First-principles data

LDA run on Al2 Co2 Ge1 (space group P3̄m1, #164), neutral V_Ge, supercell size: 30 atoms, reference: pure elements (remark: doubtful: it includes the strain energy of another functional's geometry) finished: energy of formation = 3.66 eV
PBEsol run on Mn4 Nb1 P2 (space group P4₂/mnm, #136) finished: density of states within about 0.4 eV of the Fermi energy = 0.956 states/eV per atom
HSE06 run on Ag4 Ti1 (space group I4/m, #87), (100) facet, film 9.6 angstroms in thickness finished: vacuum work function = 4.33 eV
BEEF-vdW run on As1 C2 Hf4 S1 (space group P6̄m2, #187), (112̄0) facet, film 6.7 angstroms in thickness (remark: doubtful: it includes the strain energy of another functional's geometry) finished: surface energy per unit area = 2.29 J/m^2
EAM (force field) run on Cu1 Ni2 Ti1 (space group Pmmn, #59) finished: volume = 12.6 A^3/atom
PBEsol run on ZrTe, neutral Zr vacancy in a sheet, 36-atom cell (remark: doubtful) finished: vacuum work function = 3.82 eV
HISS run on Co7 Ir1 (space group Fm3̄m, #225), neutral V_Co (next to 12 Co), calculated in a cell of 32 atoms (remark: doubtful) finished: total spin moment m_s of the cell = 60.63 μ_B
PBEsol run on Al1 La1 O3 (space group C2/c, #15), (010) facet, film 9.8 angstroms in thickness finished: E_vac − E_VBM = 5.38 eV
LAK run on Cu3 In1 O6 Sc2 (space group C2/m, #12) (remark: doubtful: it includes the strain energy of another functional's geometry) finished: ΔH_mix relative to CuInO₂ (R3̄m) and CuScO₂ (R3̄m) = 17.04 meV/atom
r2SCAN run on As3 Ga2 In1 (space group C2, #5), (100) facet, film 6.1 angstroms in thickness finished: surface energy per unit area = 0.69 J/m^2
r2SCAN+rVV10 run on SnGe12Si3 (space group P3m1), As substituting for Si (site 2 of 3), 1 in 9 (remark: doubtful) finished: total spin moment m_s of the cell = 0.346 μ_B, maximum spin magnetic moment on a single atom = 0.028 μ_B
HSE06 run on C2 Ge1 Hf4 S1 (space group P6̄m2, #187) finished: density of states within about 0.4 eV of the Fermi energy = 0.251 states/eV per atom
PBEsol run on Ta2Pt (space group I4/mcm) finished: lowest zone-center optical phonon frequency (negative if imaginary) = 74.78 cm^-1
r2SCAN+rVV10 run on Al1 La3 Mn1 S7 (space group P6₃, #173) (remark: not the ground state; doubtful: it includes the strain energy of another functional's geometry) finished: formation energy from the elements = -2.15 eV per atom
HSE06+D3(BJ) run on Hf2 S5 Ta1 Te1 (space group Cm, #8), two-dimensional (2D) nanosheet, 1 ML finished: computed bandgap energy = 0.00 eV
r2SCAN run on In1 N6 Sc2 Y3 (space group Cmmm, #65), (010) facet, film 21.3 angstroms in thickness finished: computed E_g (direct) = 0.726 eV
r2SCAN run on Br2 Cs1 I1 (space group R3̄m, #166), (112̄0) facet, film 12.8 angstroms in thickness finished: electron affinity (EA) = 3.99 eV
r2SCAN+SOC run on TiRuRhZn (space group P4mm), (110) surface, 8.6 Å film finished: surface energy per unit area = 2.24 J/m^2
PBEsol run on KBr3 (space group R-3m), neutral Br vacancy (2-fold site), 32-atom cell finished: total spin moment m_s of the cell = 0.925 μ_B, maximum spin magnetic moment on a single atom = 0.242 μ_B
HISS run on Co1 Fe3 Pd4 (space group I4/mmm, #139) (remark: doubtful: the run may have ended in a false, metastable or unconverged electronic or spin state) finished: magnetic moment = 1.68 μB per atom
PBEsol run on IrF4 (space group Fdd2), (100) surface, 14.0 Å film finished: magnetic moment = 0.33 μB per atom
AM05 run on Ba1 Bi2 Mg2 (space group I4/mmm, #139), (101) facet, film 8.8 angstroms in thickness (remark: doubtful: it includes the strain energy of another functional's geometry) finished: surface energy per unit area = 0.50 J/m^2
r2SCAN run on KMnF4 (space group P21/c) finished: maximum spin magnetic moment on a single atom = 3.416 μ_B [lab value: ordered moment = 3.06 μB (for Mn, low temperature, neutron diffraction)]
SCAN run on delafossite PdCoO₂ finished: density of states within about 0.4 eV of the Fermi energy = 0.162 states/eV per atom